DFT results

In$_{4}$P$_{3}$As in R3m, #160 / LC-ωPBE / computed energy band gap: 5.3 eV
Zr$_{3}$VC$_{2}$N$_{2}$ in R$\bar{3}$m, #166 / PET-OMat-S (machine-learned potential) (remark: not the ground state) / mean atomic volume: 12 Å³/atom
D022 tantalum trialuminide in I4/mmm, #139, +0.75% shear strain between [100] and [001] / EAM (force field) / strain energy per atom: 0.099 meV per atom / shear stress: 0.251 GPa
matlockite-type CeOBr / r²SCAN / largest local magnetic moment (spin contribution): 0.943 Bohr magnetons
Ca$_{2}$ZnCd$_{3}$Ga$_{2}$Al$_{2}$ in C2, #5, +1.5% shear strain between [001] and [010] / LDA / DOS within ~0.2 eV of E$_{F}$: 0.343 states/eV per atom
Ba$_{2}$PbSiSe$_{6}$ in C2, #5 / PET-MAD-S 1.6 (machine-learned potential) (remark: doubtful: the cell and its end members may not have kept one structure) / mixing enthalpy with respect to C2/m BaSiSe$_{3}$ and C2/m BaPbSe$_{3}$: 38.87 meV per atom
VTaP$_{2}$ (vanadium tantalum phosphide) in P$\bar{3}$m1, #164 / HSEsol / DOS within ~0.2 eV of E$_{F}$: 0.327 states/eV per atom / average band velocity magnitude at E$_{F}$: 3.336 10⁵ m/s
Cd$_{3}$SeTe$_{2}$ in I$\bar{4}$m2, #119 / r²SCAN / mean atomic volume: 33 Å³/atom
MgCdZnTe$_{3}$ (magnesium cadmium zinc telluride) in R3m, #160 / GGA-PBEsol / elastic Debye temperature θ$_{D}$: 178.9 K
Nb-Pt-Al compound Nb$_{2}$PtAl$_{3}$ in Cmmm, #65, +1% biaxial strain in the (001) plane / PET-OMAD-S (machine-learned potential) / lowest optical phonon frequency at Γ (imaginary shown as negative): 89.90 1/cm
Cu$_{2}$HgGeSe$_{2}$Te$_{2}$ in Fmm2, #42, +0.8% biaxial strain in the (010) plane / GGA-PBEsol / mean atomic volume: 26 Å³/atom
Ra$_{2}$SrS$_{3}$ (radium strontium sulfide) in Immm, #71 / GGA-PBEsol / lowest optical phonon frequency at Γ (imaginary shown as negative): 58.41 1/cm / average high-frequency dielectric constant: 4.890 / n$_{avg}$ (long-wavelength limit, mean over directions): 2.211
CsBeAs (cesium beryllium arsenide) in P4/nmm, #129 / vdW-DF3-opt1 / lowest optical phonon frequency at Γ (imaginary shown as negative): 58.36 1/cm
PdB in I41/amd / r2SCAN+SOC / DOS within ~0.2 eV of E$_{F}$: 0.295 states/eV per atom
La-Au-Ni-Zn compound LaAuNiZn in R3m, #160 / r²SCAN / electrical resistivity at 300 K: 21 micro-ohm cm
HfTa3N4 in Pmmm / LDA / DOS within ~0.2 eV of E$_{F}$: 0.381 states/eV per atom